Crystal  Symmetry  Case  Functional  Remark  Result
Ag-Cu-Al compound Ag2Cu2Al  Immm  -  GGA-PBEsol  doubtful: it includes the strain energy of another functional's geometry  formation enthalpy 0.0 eV/atom
ScInAl2O6 (scandium indium aluminum oxide)  R3  +2% biaxial strain in (11-20), no Poisson relaxation  HSE  -  computed minimum direct band gap 5.141 eV
Nb4C3Si MAX phase  -  -  GGA-PBE  doubtful  density of states within about 0.4 eV of the Fermi energy 0.400 states/eV per atom
Sc-Ti-Nb-Ag compound Sc2TiNbAg4  Pmm2  -  PET-OMat-S (machine-learned potential)  -  bulk modulus K 94 GPa